Calculated properties

gaseous N2F4, name: tetrafluorohydrazine | binary-encounter-Bethe (BEB) theory on G0W0 levels//ωB97X-D3(BJ) (remark: this method missed its lab check) | σ_max (total electron-impact ionization) 7.86 Å²
gaseous ScH(NMe2)2, name: bis(dimethylamido)hydridoscandium | binary-encounter-Bethe (BEB) theory on G0W0 levels//ωB97X-D3(BJ) (remark: not checked against measurements) | σ_max (total electron-impact ionization) 22.3 Å² | electron energy at the peak of the ionisation cross section 72 eV